Calculated properties

DFT (PBEsol) gives perovskite CaTiO3:Na,Nb (2 Na_Ca + 2 Nb_Ti per 8 f.u.) (SG P1, 1 SQS cell, unstressed, pc axes a ≤ b ≤ c) (remark: the same calculation in r2SCAN+rVV10 missed its lab check; the perovskite cell's tilts and polarity may come from its cation order; the cell is polar, so this may be a frozen ferroelectric's response) a soft phonon frequency for polarization along a of 74 cm^-1, a b-axis soft-mode frequency of 88 cm^-1, a soft TO mode frequency for E ∥ c of 92 cm^-1, a relative weight of the soft mode in the phonon part of the permittivity (E ∥ a) of 0.46, a soft-mode share of the b-axis lattice permittivity of 0.18 and a relative contribution of the soft mode to the lattice dielectric constant along c of 0.14.

RPBE on rescaled rev-vdW-DF2 geometries gives outward diffusion of N at the Si-terminated tetragonal MoSi2(112) surface (1.2 N atoms/nm², from its most stable site 2.15 to 4.3 Å deep to that up to 2.15 Å deep) (remark: not checked against measurements; not the effective barrier, as the route passes a lower minimum that would trap the atom) an energy of the saddle point relative to the starting site, without zero-point energy of 0.34 eV.

r2SCAN+rVV10//rev-vdW-DF2 gives SiH2I2 adsorbed on Ru/Si-terminated CsCl-type RuSi(110) precovered with 5.1 I per nm² (0.97 nm² cell) (remark: the same calculation in rev-vdW-DF2 missed its lab check on clean surfaces) an adsorbate binding energy (negative = attractive) of -0.58 eV.

r2SCAN-D4//ωB97X-D3(BJ) predicts that the gas-phase EI fragmentation Mn(CF3)(CO)4 + e⁻ → [Mn(CF3)(CO)3]⁺ (rearrangement ion) + CO + 2e⁻ (remark: not checked against measurements; a ground state's spin is unsure) has a minimum energy thermochemically required for the reaction at 0 K of 10.40 eV.

r2SCAN+rVV10 on rev-vdW-DF2 geometries gives an ordered monolayer of the amine C10H6F17N (R-NH2 → RNH2*, R = 1H,1H,2H,2H-perfluorodecyl) on uncovered (110) surface of GeO2 with the rutile structure (2-molecule cell, 2.24 molecules/nm²) (remark: not checked against measurements; sensitive to the slab's thickness) a monolayer formation energy per molecule from the uncoated substrate and the vapor (negative values favorable) of -2.85 eV.

one-shot HSE06 on r2SCAN+rVV10 orbitals and geometries predicts that a free-standing (101) film of 6 cation layers cut from rutile (P42/mnm) TiO2 (2×1 cell, with 1 × (3 O replaced by 2 N) on each face per 50 Å² cell) (remark: not checked against measurements; the k-mesh can miss a band edge) has an ionisation energy (mean of both faces) of 7.86 eV.

LC-ωPBE-D3(BJ)/SMD//B3LYP-D4 predicts that the aqueous cleavage of the Si-O bond of SiF-O at a corner of the cube Si8O12, whose other corners bear H (a cluster model of SiO2) by F⁻ (3 additional explicit water molecules, 1 M etchant, associative mechanism) (remark: this method missed its lab check) has a ΔG‡ at 25 °C (maximum rise in G from the reactants or any prior minimum) of 78.7 kJ mol⁻¹ and a common logarithm of the transition-state theory (TST) rate per bond per second in 1 molar etchant at 25 °C of -1.0.

r2SCAN with semicore states gives a Zn atom (bonded to 4 O at 1.92 to 1.99 Å) (the lower in coupling of 2 such) in non-crystalline In-Zn oxide of metal composition In:Zn = 1:3 (undefected host, quenched structure no. 6) (remark: such values missed their lab check; a learned potential made the glass; the sign means little, as η is near 1) a QCC C_Q for Zn-67 of -9.8 MHz.

PBEsol on HSE06 geometries predicts that Ti on Hf's site next to Zr on Hf's site in HfO2 (space group Pca21) (charge -1, spin 1/2, about C1 symmetry, nucleus: Hf with 7 O at 2.05 to 2.29 Å, 3.37 Å from the atom with the most spin) (remark: the electron may be partly the host's own) has an atomic spin population (Voronoi partitioning) of 0.005 electrons.

ωB97M-V//ωB97X-D3(BJ) predicts that the gas-phase dissociative ionization e⁻ + Ti(OMe)4(OMe2) → Ti(OMe)4⁺ + Me2O + 2 e⁻ (remark: not checked against measurements) has a minimum energy thermochemically required for the reaction at 0 K of 9.23 eV.

HSE06-D3(BJ)//r2SCAN+rVV10 predicts that the reaction Si-O-H* + SiMe3(NMe2) → Si-O-SiMe3* + HNMe2 (next cycle's ligand exchange; following O-H* + SiCl4 → O-SiCl3* + HCl and then O-SiCl3* + H2O → O-SiCl2(OH)* + HCl and then O-SiCl2(OH)* + H2O → O-SiCl(OH)2* + HCl and then O-SiCl(OH)2* + H2O → O-Si(OH)3* + HCl; the grafted Si is bonded to one O of the surface) on α-cristobalite SiO2(101) with 4.9 single silanols per nm² (1.63 nm² cell) (remark: r2SCAN+rVV10 missed its lab check on barriers; a barrierless path may exist) has a reaction barrier with respect to the adsorbed initial state of 0.79 eV, an energy of the activated complex with the isolated reactants taken as zero of -0.19 eV and a reverse barrier from the adsorbed products of 1.15 eV.

CCSD(T)//ωB97X-D3(BJ) gives the gas-phase oxidative addition Rh(CH2CHCH2)(CO)2 + HBr → RhH(CH2CHCH2)Br(CO)2 (remark: the same calculation in ωB97M-V missed its lab check on transition metals' reaction enthalpies; the path may end in a higher isomer of the product) an enthalpy of reaction at 298 K of -49.4 kJ mol⁻¹.

hybrid DFT (HSE06) predicts that an added F atom (bonded to 1 Hf at 2.11 Å and 1 Zn at 2.17 Å with an angle of 129°; 0.5 Å into the amorphous InGaZn4O7 from the interface) at an O vacancy with added 2 F (charge 0; 1.3 Å into the amorphous InGaZn4O7 from the interface) in a stack of amorphous HfO2 on amorphous InGaZn4O7 (remark: one small model of the interface) has a net charge on F from ground-state IAO population analysis of -0.60 e.

r2SCAN + harmonic transition-state theory predicts that chlorine diffusing interstitially in tantalum hemicarbide (space group No. 164) (ground state Cl_C with the C atom pushed out, fast direction lying in (001), p(Cl2) = 1 bar, infinite dilution, compound formation suppressed) (remark: not checked against measurements; the lowest interstitial has a host atom off its site, which may take a high barrier to reach; in the undisturbed crystal it would dissolve less, bind to vacancies more strongly and perhaps move faster; one saddle of the network is mostly a move of host atoms, with an assumed prefactor; one hop wasn't confirmed by a DFT saddle, so a barrier may be higher; reaching this path from the most stable site may cost more) has a log10 permeability in atoms/(m·s) at 100 °C of -78.2, a log10 permeability in atoms/(m·s) at 400 °C of -35.8 and a log10 permeability in atoms/(m·s) at 800 °C of -16.0.

transition-state theory with Eckart tunneling on r2SCAN-D4//ωB97X-D3(BJ) predicts that the gas-phase ligand exchange AlH2(C2H5) + SiH4 → AlH3 + SiH3CH2CH3 (remark: not checked against measurements) has a common logarithm of the high-pressure limiting rate coefficient in cm³ molecule⁻¹ s⁻¹ at 100 °C of -24.6, a common logarithm of the high-pressure limiting rate coefficient in cm³ molecule⁻¹ s⁻¹ at 200 °C of -22.3, a common logarithm of the high-pressure limiting rate coefficient in cm³ molecule⁻¹ s⁻¹ at 300 °C of -20.8 and a common logarithm of the high-pressure limiting rate coefficient in cm³ molecule⁻¹ s⁻¹ at 400 °C of -19.7.

HSE06-D3(BJ)//r2SCAN+rVV10 gives the reaction In(CH3)3(g) + NH2* → NH(In(CH3)2)* + CH4(g) (exchange with a surface group; the two bonds swap partners) at a surface In atom on InN (10-10) surface, otherwise clean (N-H at a neighbouring site, 1.61 nm² periodic surface cell) (remark: not checked against measurements; other bonds change too; the surface rearranged as it relaxed) an energy barrier measured from the start of the path of 1.78 eV, a ΔE‡ measured from the infinitely separated reactants of -0.70 eV and a reverse barrier from the adsorbed products of 1.50 eV.

hybrid DFT (HSE06) predicts that Nb on Mg's site in MgZnO2 (space group Pmc21) (an ordered alloy) (remark: a further charge may be stable) has a maximum stable charge state of 3 e and a lowest thermodynamically stable charge state of 0.00 e.

LAK on r2SCAN geometries predicts that an O atom (bonded to 2 In and 1 Zn; 3.44 Å from the defect) at interstitial H (charge +1; as a hydroxyl; nearest metals Ga at 2.4 Å, In at 2.6 Å, In at 2.7 Å, Zn at 2.8 Å and In at 3.0 Å) in a-InGaZnO (In:Ga:Zn = 3:1:1) (remark: such values missed their lab check; a learned potential made the glass) has a C_Q (e²qQ/h) of ¹⁷O of 5.11 MHz.

ωB97M-V/SMD//B3LYP-D4 predicts that SiF3–NHCH3 + H3O⁺(aq) (Si–N acid hydrolysis, SiCN cluster model) (3 additional explicit water molecules, 1 M etchant, associative mechanism) (remark: this method missed its lab check; probably too high, as the hydronium must stay beside the bond) has a ΔG(separated reactants → product complex) at 25 °C of -70.0 kJ mol⁻¹.

PBEsol at r2SCAN's lattice predicts that B on Ga's site next to interstitial N in wurtzite GaN (space group P63mc) (charge +3, Cs symmetry, local vibrational mode: the 2nd highest of 13) has a harmonic wavenumber of 1159 cm^-1.

optB88-vdW//rev-vdW-DF2 predicts that MoO2* dissociation to MoO* + O* on C/Mo(110) with 7.1 C atoms/nm² (slab area 1.12 × 10⁻¹⁴ cm² per cell) (remark: this method puts whole depositions too far uphill; the surface itself rearranges; the layer rearranges into a higher form than its reference, and a lower one may exist; the layer rearranges into a lower form than its reference; the layer has a lower arrangement that the search missed; the search may have missed a lower arrangement of the layer; may include a further rebuilding of the surface) has a surface reaction energy ΔE, each adsorbate in its own cell of -0.77 eV.

DD-PBE0 on HSE06 geometries predicts that C on Al's site next to Ga on Al's site in α-Al2O3 (space group R-3c) (charge +3, spin 1, about C1 symmetry, nucleus: Ga with 5 O at 1.84 to 2.11 Å, part of the defect, 3.36 Å from the atom with the most spin) has a ⁶⁹Ga quadrupolar coupling constant C_Q of 28.3 MHz and an atomic spin population (Voronoi partitioning) of 0.000 electrons.

harmonic transition-state theory on rev-vdW-DF2 predicts that the elementary step Al(Me-amd)(C2H5)* → Al(C2H5)* + Me-amd* on the Al-terminated Ni2Al3(10-11) surface (Me-amd: N,N'-dimethylacetamidinate) (remark: this method missed its lab check on barriers; DFT didn't follow the whole path) has a log10 of the forward rate constant in s⁻¹ at 200 °C of 2.8, a log10 of the forward rate constant in s⁻¹ at 300 °C of 4.7, a log10 of the forward rate constant in s⁻¹ at 400 °C of 6.0 and a log10 k_b (s⁻¹ per site, unit coverages) at 300 °C of 3.4.

HSE06 + transition-state theory with a kT/h prefactor predicts that the •Ge≡Ge3 defect near the Al2O3/Ge(001) interface (0.7 Å into the Ge from interface 1, the upper (001) face of Ge against Al2O3, total charge 0, reaction: Ge-H → H in one of that atom's back bonds) (remark: one path at one site in one model; a route with other bond changes is lower; not checked against measurements) has an order of magnitude, log10(k/s⁻¹), of the forward rate with zero-point vibrational energy correction at 125 °C of -0.5, an order of magnitude, log10(k/s⁻¹), of the forward rate with zero-point vibrational energy correction at 400 °C of 5.2, a decadic logarithm of the ZPVE-corrected rate constant of the reverse reaction in s⁻¹ at 125 °C of 6.5 and a decadic logarithm of the ZPVE-corrected rate constant of the reverse reaction in s⁻¹ at 400 °C of 9.3.